Within HSE06, a neutral Ga-on-Sb antisite (Ga$_{Sb}$) in Ga$_3$Sc$_{10}$Sb$_3$ (P-62m, No. 189) (32-atom cell, from the pure elements) (remark: doubtful: it includes the strain energy of another functional's geometry) is found to have a formation energy of 0.84 eV.

Within HSE06, a (10-10)-oriented ZnCu$_3$Ca$_2$ surface (P6$_3$/mmc, No. 194) (9.2 Å film) is found to have a work function of 2.63 eV.

Within LDA, Nb$_2$HfC$_3$ (P-3m1, No. 164) is found to have a density of states within about 0.4 eV of the Fermi level of 0.306 states/eV per atom.

Within PBEsol, Ni$_2$Nb (Fd-3m, No. 227) is found to have a lattice constant a of 6.701 Å.

Within PBEsol, a (0001)-oriented AgAu$_3$ surface (P6$_3$/mmc, No. 194) (9.6 Å film) is found to have a work function of 5.07 eV.

A neutral Ti-on-Hf antisite (Ti$_{Hf}$) (site 2 of 3) in TiHf$_5$C$_2$N$_4$ (P-3m1, No. 164) (36-atom cell) was studied in SG4, where its density of states within about 0.4 eV of the Fermi level equals 0.281 states/eV per atom.

Within MACE-MPA-0 (machine-learned potential), a (11-20)-oriented Zr$_2$S$_3$ surface (R-3, No. 148) (12.3 Å film) is found to have a surface energy of 0.66 J/m2.

The (010) surface of ScPtGaAl (Cmc21) (9.7 Å film) was studied in r2SCAN+SOC, where its work function equals 3.48 eV.

Within r2SCAN, a neutral vacancy on the vanadium sublattice (v$_{V}$) (site 2 of 3) in Mn$_2$Cr$_3$V$_3$ (Pmmm, No. 47) (32-atom cell) is found to have a density of states within about 0.4 eV of the Fermi level of 0.745 states/eV per atom.

a (1 0 0)-oriented Pb$_2$U surface (Cmmm, No. 65) (9.0 Å film) was studied in SevenNet-0 (machine-learned potential), where its surface energy equals 0.27 J/m2.

Within r2SCAN, Se on the O site (Se$_{O}$) (2-fold site) in W$_2$NaRb$_3$O$_8$ (P-3m1, No. 164) (1 in 24) is found to have a lattice constant a of 6.165 Å, a lattice constant c of 8.127 Å, a mean distance from the doped site to its nearest neighbour of 2.325 Å and a change in volume per atom of 3.411 %.

Within rMS-RPBEl, a 2D sheet of MoWZrS$_6$ (Cm, No. 8) (1 layer) is found to have an electron affinity of 5.63 eV.

Within HSE06, Bi$_4$P$_4$Te$_3$S (Pm, No. 6) (remark: doubtful: it includes the strain energy of another functional's geometry) is found to have a formation energy of 0.07 eV/atom.

Within r2SCAN, Cr on the Fe site (Cr$_{Fe}$) in Co$_5$Fe (R32, No. 155) (1 in 4) is found to have a lattice constant a of 4.288 Å, a lattice constant c of 12.32 Å, a mean distance from the doped site to its 12 nearest neighbours of 2.513 Å and a change in volume per atom of 0.479 %.

Within PBEsol, the (010) surface of Ta3Nb2C5 (Immm) (4.4 Å film) is found to have a work function of 3.40 eV.

Within r2SCAN+rVV10, a (1 0 0)-oriented NiRhLaP$_2$ surface (P4/nmm, No. 129) (12.2 Å film) is found to have a density of states within about 0.2 eV of the Fermi level of 0.373 states/eV per atom.